rutile hafnium(IV) oxide in P4₂/mnm, No. 136, (1 1 0) surface plane, 6.9 Å thick film
functional: HSE06
calculated E_gap: 5.59 eV
lab value: bulk HfO2 (monoclinic, P21/c): band gap = 5.7 eV

Hf-Mo compound HfMo in Cmmm, No. 65, (0 1 0) surface plane, 12.3 Å thick film
functional: PBE
density of states within about 0.2 eV of the Fermi energy: 1.017 states/eV per atom

HfPtBi in I4mm, (110) surface, 4.8 Å film
functional: SevenNet-0 (machine-learned potential)
surface energy γ: 0.76 J/m2

Sb₂S₃ (diantimony trisulfide) in R3̄m, No. 166, substitutional Cl on the S site (3-fold site), 1 out of 21
functional: rev-vdW-DF2
unit-cell parameter a: 3.964 angstrom
lattice parameter c: 27.26 angstrom
average distance from the impurity site to the 3 nearest atoms: 2.928 angstrom
ΔV/V (per-atom volumes): 1.743 %

Sb2Te3, sheet
functional: r2SCAN+rVV10
valence band maximum below the vacuum level: 5.24 eV

3C-gallium monophosphide
functional: RPBE
calculated max. energy gap near E_F: 1.690 eV
calculated energy separation between the highest filled and lowest empty states: 1.690 eV
lab value: band gap = 2.3 eV (p-type)

SrAl2B2O7 in R32, neutral B vacancy, 36-atom cell, from the pure elements
functional: revTPSS
remark: doubtful: it includes the strain energy of another functional's geometry
E_form: 10.70 eV

Cs-Rb-Au-Sn compound CsRb₃Au₇Sn₂ in R3m, No. 160
functional: PBEsol
density of states within about 0.4 eV of the Fermi energy: 0.260 states/eV per atom
alloy formation enthalpy from the R3̄m parent compounds Cs₄Au₇Sn₂ and Rb₄Au₇Sn₂: 1.028 meV per atom